DFT results

ordered Hf0.25Zr0.25Ti0.5N (No. 119), Mo on the Ti site (site 1 of 2), 1 of 8 replaced
functional: PET-OMat-S (machine-learned potential)
substitution energy: 2.80 eV

BiNbLi2O6 (No. 148)
functional: PBEsol
hole effective mass (harmonic mean over directions): 2.092 mₑ
G_VRH: 77.18 GPa
VRH Young's modulus: 192.7 GPa
elastic stiffness coefficient c11: 227.9 GPa
elastic stiffness coefficient c12: 56.42 GPa

ordered MoSe0.75Te1.25 (No. 8), neutral Se vacancy (site 2 of 3), 24-atom host supercell, chemical potentials taken from the elemental phases
functional: PET-OMAD-S (machine-learned potential)
remark: doubtful: it includes the strain energy of another functional's geometry
formation energy E_f: 3.43 eV

Al2CuMg, thin (001)-oriented layer, about 7 Å thick, with thallium in place of the outermost aluminum
functional: PBEsol
computed bandgap: 0.00 eV